Computed values

formula & space group & system & method & on-site force constant along the stiffest axis (all other atoms fixed) [eV/Å²] & on-site force constant along the intermediate principal axis (all other atoms fixed) [eV/Å²] & on-site force constant along the softest direction (all other atoms fixed) [eV/Å²] \\
\hline
monoclinic zirconium oxide & P2$_1$/c, no. 14 & complex of N on the O site and C on the O site, charge +1, at a 3-fold site of O, C1 symmetry, atom: the defect's N, with 1 C and 3 Zr as neighbours & DFT (r2SCAN) & 53.8 & 14.9 & 7.43 \\
zinc-blende indium(III) phosphide & - & complex of a P antisite on the In site and Cd on the In site, charge -1, C1 symmetry, atom: the defect's P, with 3 P as neighbours & DFT (r2SCAN) & 12.1 & 10.9 & 5.84 \\